Simulation summary

Q: What does r2SCAN on r2SCAN+rVV10 geometries give for a Cl atom (bonded to Mo, and to Hf of the surface; Cl-Mo 2.77 Å, Cl-surface Hf 2.56 Å) of intact adsorbed MoOCl4 on HfO2(-111) (monoclinic, hydroxylated, 2.3 terminal OH nm⁻² + 2.3 bridging OH nm⁻²) (adsorbate coverage of 0.76 per nm²) (remark: partly dissociated, with a bond stretched by over 18%; a bond of the surface opens)?
A: The net Bader charge of the chlorine atom in the ground state is -0.68 e, the final-state partial charge on Cl from Bader analysis, including the charge of the core hole is 0.03 e and the gain in QTAIM electron population of the adsorbate due to the core hole (exaggerates the charge transfer) is 0.19.

Task: estimate the r2SCAN on r2SCAN+rVV10 geometries result for a Cl atom (in Cl3HMoS; bonded to Mo; one of 3 alike) of the adsorbed product of the step O-MoCl4* + H2S → O-MoCl3(SH)* + HCl (earlier: MoCl5 binds at O-H and loses Cl as HCl) on α-cristobalite SiO2(101) with 4.9 single silanols per nm² (coverage 0.61 per nm²) (remark: the product may have lower forms).
Answer: net Bader charge of the chlorine atom in the ground state -0.45 e, final-state partial charge on Cl from Bader analysis, including the charge of the core hole 0.10 e, gain in QTAIM electron population of the adsorbate due to the core hole (exaggerates the charge transfer) 0.15 and initial-state Cl 2p3/2 CLS range over like atoms (max − min) 0.38 eV

Q: What does r2SCAN on r2SCAN+rVV10 geometries give for a Cl atom (bonded to Al; accepting an H bond from O) of intact adsorbed AlMe2Cl on OH/H-terminated Si(100)-(2×1) (one of each per dimer, all OH on the same side of the dimer row) (adsorbate coverage of 0.85 per nm²)?
A: The net Bader charge of the chlorine atom in the ground state is -0.82 e, the final-state partial charge on Cl from Bader analysis, including the charge of the core hole is -0.02 e and the gain in QTAIM electron population of the adsorbate due to the core hole (exaggerates the charge transfer) is 0.11.

Task: estimate the r2SCAN on r2SCAN+rVV10 geometries result for a Cl atom (bonded to Si, and to Ni of the surface; one of 2 alike) of intact adsorbed SiH2Cl2 on clean NiSi(010) (Pnma setting, b the shortest axis) (adsorbate coverage of 0.89 per nm²) (remark: the thin slab distorts; the surface is metastable, as it has a lower form; at best metastable, as a reacted form is lower).
Answer: net Bader charge of the chlorine atom in the ground state -0.68 e, final-state partial charge on Cl from Bader analysis, including the charge of the core hole -0.07 e and gain in QTAIM electron population of the adsorbate due to the core hole (exaggerates the charge transfer) 0.60

Q: What does r2SCAN on r2SCAN+rVV10 geometries give for a Cl atom (in BCl2; bonded to B) of the adsorbed product of the step BCl3 → BCl2* + Cl* on bare Ir(111) (coverage 0.98 per nm²) (remark: the product may have lower forms)?
A: The net Bader charge of the chlorine atom in the ground state is -0.69 e, the final-state partial charge on Cl from Bader analysis, including the charge of the core hole is -0.05 e and the gain in QTAIM electron population of the adsorbate due to the core hole (exaggerates the charge transfer) is 0.69.

Task: estimate the r2SCAN on r2SCAN+rVV10 geometries result for a Cl atom (bonded to Zr, and to Al of the surface; Cl-Zr 2.62 Å, Cl-surface Al 2.27 Å; one of 2 alike) of intact adsorbed ZrCl4 on clean α-Al2O3(0001) (adsorbate coverage of 0.73 per nm²).
Answer: net Bader charge of the chlorine atom in the ground state -0.74 e, final-state partial charge on Cl from Bader analysis, including the charge of the core hole 0.00 e and gain in QTAIM electron population of the adsorbate due to the core hole (exaggerates the charge transfer) 0.19

Q: What does r2SCAN on r2SCAN+rVV10 geometries give for a Cl atom (bonded to Al, and to 2 Mo of the surface) of intact adsorbed AlMe2Cl on Mo(110), with half a layer of O in threefold hollows (2×1) (coverage 0.89 per nm²) (remark: at best metastable, as a reacted form is lower)?
A: The net Bader charge of the chlorine atom in the ground state is -0.69 e, the final-state partial charge on Cl from Bader analysis, including the charge of the core hole is -0.09 e and the gain in QTAIM electron population of the adsorbate due to the core hole (exaggerates the charge transfer) is 0.40.

Task: estimate the r2SCAN on r2SCAN+rVV10 geometries result for a Cl atom (in ClMoO2; bonded to Mo) of the adsorbed product of the step MoO2Cl2 → MoO2Cl* + Cl* on bare (0001)-oriented ruthenium surface (adsorbate coverage of 0.99 per nm²) (remark: the product may have lower forms).
Answer: net Bader charge of the chlorine atom in the ground state -0.53 e, final-state partial charge on Cl from Bader analysis, including the charge of the core hole 0.04 e and gain in QTAIM electron population of the adsorbate due to the core hole (exaggerates the charge transfer) 0.73

Q: What does r2SCAN on r2SCAN+rVV10 geometries give for a Cl atom (in Cl3Hf; bonded to Hf; Cl-Hf 2.36 Å) of the adsorbed product of the step O-H* + HfCl4 → O-HfCl3* + HCl on OH/H-terminated GaAs(110) (one OH on each top-layer Ga, one H on each top-layer As) (adsorbate coverage of 0.74 per nm²) (remark: the surface is metastable, as it has a lower form; the product may have lower forms)?
A: The net Bader charge of the chlorine atom in the ground state is -0.65 e, the final-state partial charge on Cl from Bader analysis, including the charge of the core hole is 0.09 e and the gain in QTAIM electron population of the adsorbate due to the core hole (exaggerates the charge transfer) is 0.18.

Q: What does r2SCAN on r2SCAN+rVV10 geometries give for a Cl atom (in Cl3Hf; bonded to Hf) of the adsorbed product of the step HfCl4 → HfCl3* + Cl* on bare (110)-oriented tungsten surface (adsorbate coverage of 0.88 per nm²) (remark: the product may have lower forms; a charge-transfer final state, so the main line may lie higher)?
A: The final-state partial charge on Cl from Bader analysis, including the charge of the core hole is 0.03 e and the gain in QTAIM electron population of the adsorbate due to the core hole (exaggerates the charge transfer) is 0.74.